Q: What does HSE06 ΔSCF on r²SCAN geometries give for an O atom (neighbours In at 2.02 Å (which has 4 O), In at 2.07 Å (5 O), In at 2.19 Å (5 O); 2.58 Å from the defect) at an O vacancy (charge +2; the missing O was bonded to 4 In; nearest metals In at 2.3 Å, In at 2.5 Å, In at 2.6 Å, In at 2.9 Å and In at 3.2 Å) in amorphous In-Ga-Zn oxide (In:Ga:Zn = 3:2:1) (remark: not checked against measurements; a learned potential made the glass; without the cell's charged background, about 0.2 eV higher per unit of positive charge)?
A: The O 1s chemical shift in binding energy, referenced to the average of all O sites in the defect-free film is 0.45 eV.

Task: estimate the r²SCAN-D4/SMD//B3LYP-D4 with 12 explicit outer waters result for the loss of H⁺ from [Co(HSO4)(H2O)5]²⁺ to form [Co(SO4)(H2O)5]⁺ in aqueous solution (ligand, in any protonation state: sulfate) (remark: the same calculation in ωB97M-V/SMD missed its lab check; the method's mean absolute error on like measurements is 2.6 log units).
Answer: acid dissociation exponent at 25 °C -8.9